initially adsorbate-free TiN(100) slab with O added at an areal density of 8.4 nm⁻², recoil ejection of TiO from the surface, E_kick = 13.85 eV away from the surface along its normal, on TiO as a whole incl. bridging ligands, single run, 5 Ti-N and 1 O-Ti anchoring bonds, Ti 1.80 Å below the topmost atom, 0.71 nm² cell, 0 K | r2SCAN molecular dynamics | magnetic moment within the TiO's atomic spheres (at 83.65 fs): 0.98 μB | magnetic moment within the TiO's atomic spheres (at 104.53 fs): 1.03 μB | magnetic moment within the TiO's atomic spheres (at 124.18 fs): 1.07 μB | magnetic moment within the TiO's atomic spheres (at 152.25 fs): 1.12 μB | magnetic moment within the TiO's atomic spheres (at 183.1 fs): 1.14 μB